We ran SG4 on Pb2Cd2SnSe5 (space group P-1) (ordered P-1 structure with 60% unlike-atom pairs) (remark: doubtful: it includes the strain energy of another functional's geometry) and found that its energy relative to the C2/m order is 0.171 meV/atom.
When Pb2STe (space group P2/m) is calculated with GGA-PBEsol, the energy relative to the C2/m order is 54.20 meV/atom.
When KAgHgS2 (space group P1) is calculated with r²SCAN (remark: doubtful: it includes the strain energy of another functional's geometry), the energy relative to the C2/m order is 5.908 meV/atom.
We ran GGA-PBEsol on Rb2BaZn2S4 (space group P-1) (ordered P-1 structure with 50% unlike-atom pairs) and found that its energy relative to the C2/m order is 19.84 meV/atom.
When PbSnTe2 (space group C2/m) is calculated with WC (remark: doubtful: it includes the strain energy of another functional's geometry), the energy relative to the C2/m order is 0.384 meV/atom.
When Ca2MgTl4Al2 (space group P1) is calculated with r²SCAN (remark: doubtful: it includes the strain energy of another functional's geometry), the energy relative to the C2/m order is 15.08 meV/atom.
When IrSnTe4 (space group C2/m) (ordered P2/m structure with 0% unlike-atom pairs) is calculated with PET-MAD-S 1.6 (machine-learned potential), the energy relative to the C2/m order is 39.45 meV/atom.
When HfSnSe4 (space group P-1) (ordered P-1 structure with 50% unlike-atom pairs) is calculated with rVV10, the energy relative to the C2/m order is -9.629 meV/atom.
We ran r2SCAN+D3(BJ) on ScICl (space group P-1) (remark: doubtful: it includes the strain energy of another functional's geometry) and found that its energy relative to the C2/m order is -0.152 meV/atom.
When Ag2BiGaSe4 (space group P1) (P1 ordering) is calculated with WC (remark: doubtful: it includes the strain energy of another functional's geometry), the energy relative to the C2/m order is 2.732 meV/atom.
When CdClI (space group P-1) (ordered Cm structure with 58% unlike-atom pairs) is calculated with rev-vdW-DF2, the energy relative to the C2/m order is 13.61 meV/atom.
When SnTeS4 (space group P-1) (ordered P-1 structure with 50% unlike-atom pairs) is calculated with r2SCAN+D3(BJ), the energy relative to the C2/m order is -7.521 meV/atom.
When Y2SnTe4 (space group P1) (Cm ordering) is calculated with PBE0 (remark: doubtful: it includes the strain energy of another functional's geometry), the energy relative to the C2/m order is 2.714 meV/atom.
When Mg2ZnCdO4 (space group P1) (Cm ordering) is calculated with vdW-DF (remark: doubtful: it includes the strain energy of another functional's geometry), the energy relative to the C2/m order is 5.200 meV/atom.
When MgY2Zn2Cd2 (space group P1) is calculated with HSE06 (remark: doubtful: it includes the strain energy of another functional's geometry), the energy relative to the C2/m order is 9.612 meV/atom.
When Sc2InGa2N5 (space group P1) is calculated with HSE06 (remark: doubtful: it includes the strain energy of another functional's geometry), the energy relative to the C2/m order is 2.207 meV/atom.
When HfTiSe4 (space group Cm) is calculated with r²SCAN (remark: doubtful: it includes the strain energy of another functional's geometry), the energy relative to the C2/m order is 0.213 meV/atom.
When TaNb2MoC4 (space group P1) (P1 ordering) is calculated with LDA (remark: doubtful: it includes the strain energy of another functional's geometry), the energy relative to the C2/m order is -3.421 meV/atom.
We ran PBEsol+D3(BJ) on Ba2OHI (space group P-1) (ordered P-1 structure with 57% unlike-atom pairs) (remark: doubtful: it includes the strain energy of another functional's geometry) and found that its energy relative to the C2/m order is 8.350 meV/atom.
When RuTeCl (space group P-1) (ordered P-1 structure with 54% unlike-atom pairs) is calculated with r2SCAN+rVV10 (remark: doubtful: two programs disagree under rev-vdW-DF2), the energy relative to the C2/m order is -17.11 meV/atom.